Calculated properties

Task: estimate the rVV10 result for C4H10N2O4 (space group Pccn) (+2% biaxial strain in the (010) plane).
Answer: theoretical smallest direct gap 4.922 eV

Q: What does PBEsol+D3(BJ) give for MgCd3SeTe3 (space group P3m1)?
A: The mean electron mass is 0.09 m_e.

Q: What does rev-vdW-DF2 give for CdGeIn2O5 (space group P3m1)?
A: The volume is 13.6 Å³/atom.

Task: estimate the B3LYP result for LaPtSbO6 (space group P312) (-2.4% biaxial strain parallel to (10-10)).
Answer: theoretical smallest direct gap 4.608 eV

Task: estimate the r²SCAN result for TaPt2Cu (space group P4/mmm).
Answer: volume 14.9 Å³/atom

Q: What does rev-vdW-DF2 give for Zr2VS4Se2 (space group P3m1) (under an applied pressure of 2 GPa)?
A: The volume is 20.9 Å³/atom.

Q: What does PBEsol give for ScRuAl5 (space group P4/mmm)?
A: The volume is 16.8 Å³/atom.

Task: estimate the PBEsol result for CoNiCuAl (space group P4mm).
Answer: density of states within about 0.2 eV of the Fermi level 0.908 states/eV per atom, mean Fermi velocity 2.438 10⁵ m/s, spin polarisation near the Fermi level -54.30 % and largest spin moment on one atom 1.509 μB

Task: estimate the HSE03 result for Sr3NiSb2O9 (space group P-3m1).
Answer: net moment 0.13 μB/atom

Q: What does r²SCAN give for NbTaAl (space group P63/mmc)?
A: The elastic constant C33 is 378.8 GPa, the elastic constant C44 is 55.46 GPa, the Poisson's ratio (Hill average) is 0.325, the longitudinal speed of sound in a polycrystal is 5.255 km/s, the transverse speed of sound in a polycrystal is 2.678 km/s and the elastic Debye temperature is 347.0 K.

Task: estimate the MACE-MPA-0 (machine-learned potential) result for Cu6InO8 (space group Fm-3m).
Answer: volume 13.4 Å³/atom

Task: estimate the LDA result for Fe3GaZn2 (space group P4/mmm) (remark: doubtful: it relaxed to a cell whose proportions differ from the given one's by over 8%).
Answer: density of states within about 0.2 eV of the Fermi level 0.986 states/eV per atom, spin polarisation near the Fermi level -74.17 %, shear modulus (Hill average) 66.33 GPa, Young's modulus (Hill average) 178.9 GPa, elastic constant C11 219.6 GPa and elastic constant C12 184.5 GPa

Task: estimate the LAK result for Mo3Ru2 (space group R-3m) (remark: doubtful: it includes the strain energy of another functional's geometry).
Answer: energy of formation 0.28 eV/atom

Task: estimate the LDA result for niobium diselenide (space group Pa-3).
Answer: bulk modulus 118 GPa
Measurements on NbSe2 (P63/mmc) find a bulk modulus of 41 GPa.

Task: estimate the HSEsol result for LiNbIrAl (space group P-42m) (-1.6% biaxial strain parallel to (100)).
Answer: theoretical band gap 0.00 eV

Task: estimate the BEEF-vdW result for K2NaBi (space group P63/mmc).
Answer: volume 42.3 Å³/atom

Q: What does r²SCAN+SOC give for TiCoPtZn (space group F-43m) (in the unit cell of TiCoNiZn)?
A: The density of states within about 0.2 eV of the Fermi level is 0.301 states/eV per atom, the largest spin moment on one atom is 1.222 μB and the largest orbital moment on one atom, in size is 0.019 μB.

Task: estimate the rev-vdW-DF2 result for SbAs5S3Se6 (space group Cm) (remark: doubtful: the gap is so narrow that the bands may be inverted).
Answer: mean electron mass 0.12 m_e

Task: estimate the DD-PBE0 result for Ag2ZnSiO4 (space group Pc).
Answer: theoretical band gap 2.56 eV

Task: estimate the r²SCAN-L result for MgLi2SiS4 (space group I-42m).
Answer: mean electron mass 0.54 m_e

Task: estimate the GAM result for RuNi3Pt2 (space group P3m1).
Answer: net moment 0.37 μB/atom

Task: estimate the PBEsol result for CdHg3S2Te2 (space group R3m) (+1% uniaxial strain along [1-100]).
Answer: energy relative to the unstrained cell 0.231 meV/atom and uniaxial stress, positive in tension 0.331 GPa

Task: estimate the r²SCAN result for Cd2SnPbAs2Sb2 (space group P1).
Answer: theoretical band gap 0.00 eV

Q: What does optB88-vdW give for CrCo5 (space group P4/mmm)?
A: The density of states within about 0.2 eV of the Fermi level is 1.391 states/eV per atom, the spin polarisation near the Fermi level is -28.83 % and the largest spin moment on one atom is 1.513 μB.

Q: What does r²SCAN give for In2BiTe (space group P4/mmm) (on the lattice of In2BiSe)?
A: The mean distance to the nearest neighbour is 3.015 Å and the mean distance from the Te site to its 6 nearest neighbours is 3.036 Å.

Task: estimate the r²SCAN+rVV10 result for C4Cl3CoO4Si (space group R3) (+1.5% axial strain in the [11-20] direction).
Answer: volume 18.5 Å³/atom

Q: What does MACE-MPA-0 (machine-learned potential) give for Co3AgNi4 (space group P4/mmm)?
A: The lowest optical phonon at the zone centre (negative if imaginary) is 69.41 cm⁻¹.

Q: What does HSE06 give for EuGe2-type barium disilicide ((11-20) in-plane biaxial strain of +1.5%, no out-of-plane cell relaxation)?
A: The theoretical band gap is 0.00 eV.
As measured, unstrained BaSi2 (orthorhombic) has a band gap of 1.3 eV (polycrystal, resistivity vs temperature).

Task: estimate the PBEsol result for Hf3Co2Cu3 (space group P-62m).
Answer: density of states within about 0.2 eV of the Fermi level 0.841 states/eV per atom

Q: What does HSE06 give for Cs3RbK2As2 (space group P3m1)?
A: The volume is 44.1 Å³/atom.

Task: estimate the HSE12 result for Hg3AsI3 (space group Pm).
Answer: mean electron mass 0.12 m_e

Task: estimate the MACE-MPA-0 (machine-learned potential) result for Nb3Ru6AlNi2 (space group Immm) (remark: without LO-TO splitting).
Answer: top optical phonon 324 cm-1